crystal  symmetry  case  method  computed lowest direct bandgap [eV]
(100) tetragonal RaZnPF surface  P4/nmm  8.3 Å film  HSE06 hybrid DFT  1.889